With GGA-PBEsol, we obtain for aluminum at the platinum position in BaSrPt (space group F-43m, #216) (site fraction 1/8) (remark: doubtful: the moment doesn't fit the electron count, so bands are partly filled on this k-mesh) a computed electronic gap between occupied and empty levels of 0.000 eV. Calculations on kesterite-type Cu2ZnGeTe4 with PBE0+SOC yield a computed electronic gap between occupied and empty levels of 1.091 eV. With r2SCAN meta-GGA, we obtain for a neutral silicon-site vacancy in Ti3Ni4Ge2Si2 (space group C2/m, #12) (33-atom simulation cell) a computed electronic gap between occupied and empty levels of 0.000 eV. Calculations on phosphorus at the antimony position (site 3 of 3) in In2Ga2AsSb3 (space group Pm, #6) (site fraction 1/12) with HSE06 hybrid DFT yield a computed electronic gap between occupied and empty levels of 0.043 eV. Calculations on MgAg2SnSe4 (space group I-42m, #121) with HSE06 hybrid DFT yield a computed electronic gap between occupied and empty levels of 1.024 eV. Calculations on antimony at the cadmium position in chalcopyrite cadmium silicon diarsenide (site fraction 1/8) with HSE06 hybrid DFT yield a computed electronic gap between occupied and empty levels of 0.000 eV. With AM05, we obtain for Sr2CoReO6 (space group P21/c, #14) (remark: not the ground state) a computed electronic gap between occupied and empty levels of 0.000 eV. Calculations on KNaSmNbO5 (space group P4/nmm, #129) with HSE06 hybrid DFT yield a computed electronic gap between occupied and empty levels of 0.099 eV and a maximum spin magnetic moment on a single atom of 4.990 μB. With HSE06 hybrid DFT, we obtain for a neutral germanium-on-gallium antisite defect in Ga6Ge5 (space group R-3c, #167) (44-atom simulation cell) a computed electronic gap between occupied and empty levels of 0.000 eV. With WC, we obtain for a neutral tantalum-on-niobium antisite defect (site 2 of 4) in Ta3Nb5P8 (space group Amm2, #38) (32-atom simulation cell) a computed electronic gap between occupied and empty levels of 0.000 eV. Calculations on lutetium at the strontium position in SrCaTe4 (space group P4/nbm, #125) (x_Lu = 12.5%) with GGA-PBEsol yield a computed electronic gap between occupied and empty levels of 0.000 eV. Calculations on In7P2As2Sb3 (space group Cm, #8) with GGA-PBEsol yield a computed electronic gap between occupied and empty levels of 0.000 eV. With GGA-PBEsol, we obtain for a neutral arsenic-site vacancy (8-fold site) in KBe4As3 (space group P4/mmm, #123) (32-atom simulation cell) (remark: doubtful: the moment doesn't fit the electron count, so bands are partly filled on this k-mesh) a computed electronic gap between occupied and empty levels of 0.000 eV. Calculations on a neutral Te interstitial in TiTe (space group I41md) (36-atom cell) with r2SCAN meta-GGA yield a computed electronic gap between occupied and empty levels of 0.000 eV. With HSE06 hybrid DFT, we obtain for platinum at the copper position in stannite copper zinc tin selenide (site fraction 1/10) a computed electronic gap between occupied and empty levels of 0.000 eV. Calculations on palladium at the copper position in stannite Cu2HgSnSe4 (space group I-42m, #121) (site fraction 1/8) with HSE06 hybrid DFT yield a computed electronic gap between occupied and empty levels of 0.000 eV. Calculations on sulfur at the arsenic position (site 1 of 5) in In5GaAs5Sb (space group Cm, #8) (site fraction 1/15) with rev-vdW-DF2 yield a computed electronic gap between occupied and empty levels of 0.000 eV. With GGA-PBEsol, we obtain for a neutral lead-on-selenium antisite defect in Pb2SeTe (space group P4/nmm, #129) (32-atom simulation cell) a computed electronic gap between occupied and empty levels of 0.000 eV. Calculations on Pb5S4Se (space group I4/m, #87) with GGA-PBEsol yield a computed electronic gap between occupied and empty levels of 0.197 eV. Calculations on P substituting for Se in rock-salt SnSe (space group Fm-3m) (1 in 16) with TM yield a computed electronic gap between occupied and empty levels of 0.000 eV. With LMBJ, we obtain for a neutral sulfur-site vacancy (site 1 of 2) in Zn4S2SeTe (space group P3m1, #156) (32-atom simulation cell) a computed electronic gap between occupied and empty levels of 0.788 eV. With GGA-PBEsol, we obtain for cobalt at the silver position (4-fold site) in silver(I) phosphate (space group P-1, #2) (site fraction 1/12) (remark: doubtful: the moment doesn't fit the electron count, so bands are partly filled on this k-mesh) a computed electronic gap between occupied and empty levels of 0.000 eV. Calculations on tungsten at the chromium position in VMo2CrO6 (space group R3, #146) (site fraction 1/4) with mBEEF (remark: doubtful: the moment doesn't fit the electron count, so bands are partly filled on this k-mesh) yield a computed electronic gap between occupied and empty levels of 0.000 eV. Calculations on the neutral antimony self-interstitial in Ga8P2As3Sb3 (space group P3m1, #156) (48-atom simulation cell) with r²SCAN+rVV10 yield a computed electronic gap between occupied and empty levels of 0.000 eV. With DFT-LDA, we obtain for a neutral lead-site vacancy (site 3 of 3) in Pb6SnS7 (space group Immm, #71) (28-atom simulation cell) a computed electronic gap between occupied and empty levels of 0.000 eV. With r²SCANh, we obtain for α-PbO2 (space group Pbcn) (remark: doubtful: the k-mesh, or the interpolation on it, may be too coarse) a computed electronic gap between occupied and empty levels of 0.000 eV. With DFT-LDA, we obtain for Sc3CrS6 (space group R-3, #148) (remark: doubtful: the run may have ended in a false, metastable or unconverged electronic or spin state) a computed electronic gap between occupied and empty levels of 0.000 eV. Calculations on In13SnP8As4Sb2 (space group C2, #5) with r2SCAN meta-GGA yield a computed electronic gap between occupied and empty levels of 0.000 eV. Calculations on a neutral tin-on-selenium antisite defect in TiSn3S6Se2 (space group C2, #5) (24-atom simulation cell) with HSE06 hybrid DFT yield a computed electronic gap between occupied and empty levels of 0.000 eV. With GW (G0W0@r²SCAN), we obtain for K2NaMnCl6 (space group I4/m, #87) a computed electronic gap between occupied and empty levels of 2.876 eV. With HSE06 hybrid DFT, we obtain for V5O12 (space group P1, #1) a computed electronic gap between occupied and empty levels of 2.495 eV and a maximum spin magnetic moment on a single atom of 0.752 μB. With HSE12s, we obtain for gold at the niobium position in lithium niobite (LiNbO2) (site fraction 1/8) a computed electronic gap between occupied and empty levels of 0.582 eV, a net spin magnetization integrated over the cell of 2 μB and a maximum spin magnetic moment on a single atom of 0.347 μB.